First-principles data

bare a-HfO2, HfCl4 adsorbed on a full inhibitor layer of aniline (bound by aniline → C6H6N* + H*; 1.7 per nm²), surface cell area 1.19 nm² by optB88-vdW//r2SCAN+rVV10 (remark: not checked against measurements; one patch of a glass that a learned potential made) -> adsorption energy of the intact molecule, negative when bound -2.19 eV